Na3CaIn3Cl8 [R-3m] / r2SCAN+rVV10 shifted to the HSE06 gap / direct absorption edge (α = 1 μm⁻¹): 3.64 eV / theoretical absorption onset relative to the band gap: 0.54 eV / direct absorption edge (α = 10 μm⁻¹): 3.70 eV / linear absorption coefficient (direct transitions, 589 nm): 0.00 per μm / ideal PCE at 0.5 μm absorber thickness (direct transitions only): 0.6 %
CeAc2NiO6 [C2/m] / r2SCAN+U shifted to the HSE06 gap / direct absorption edge (α = 1 μm⁻¹): 4.06 eV / theoretical absorption onset relative to the band gap: 0.57 eV / direct absorption edge (α = 10 μm⁻¹): 4.47 eV / linear absorption coefficient (direct transitions, 589 nm): 0.00 per μm / ideal PCE at 0.5 μm absorber thickness (direct transitions only): 0.1 %